DFT results

compound, symmetry, method, elongation of the equilibrium shape, flatness of the equilibrium shape, share of the equilibrium shape on its main form of face [%], mean surface energy of the equilibrium shape [J/m²], formation energy of a 5 nm particle [eV per atom], sphericity of the equilibrium shape
Fe₁₃Ga₃, No. 38, r2SCAN meta-GGA, 1.02, 1.02, 29, 2.112, 0.118, 0.95
HfIrGa, P-62m, r2SCAN meta-GGA, 1, 1.279, 60, 1.93, -0.669, 0.95